formula	symmetry	case	functional	remark	calculated lowest direct band-gap energy E<sub>dir</sub> [eV]	experimental value
SrB2C2	I4/mcm	on the lattice of CaB2C2	mTASK	-	1.225	-
zinc metagermanate	Amm2	-	GW (G0W0@r2SCAN)	-	4.095	-
zincblende mercury(II) telluride	-	+1% (110) biaxial strain	PBEsol+SOC	doubtful: the gap is so narrow that the bands may be crossed or inverted	0.037	unstrained HgTe (zincblende, F-43m): band gap = 0.0 eV (298 K, zero-gap, direct)
BaSrCaB<sub>2</sub>O<sub>6</sub>	Cm	-	HSE06	-	5.624	-
ordered In<sub>0.75</sub>Ga<sub>0.25</sub>Se	R3m	+1.5% (0001) biaxial strain	HISS	-	1.124	-
Cs3Au2I	P4/mmm	-	HSE06	-	2.611	-
ordered Hf<sub>0.25</sub>Zr<sub>0.5</sub>Ti<sub>0.25</sub>O<sub>2</sub>	P-42m	+1% (100) biaxial strain	GW (G0W0@r2SCAN)	-	5.334	-
Ag<sub>2</sub>SiSe<sub>3</sub>	P2<sub>1</sub>/c	-	HSE06	-	1.826	-
LiTiRhPb	F-43m	pressure: 2.5 GPa	DD-r2SCANH	-	1.797	-
Mg3ZnO4	P-6m2	-	revTPSS	-	2.689	-
Al<sub>3</sub>N<sub>2</sub>P	I-4m2	-	HSE06	-	1.452	-
Al<sub>3</sub>P<sub>2</sub>As	P3m1	(0001) plane strained biaxially by +2.25%, remaining dimensions unchanged	HSE06	-	2.993	-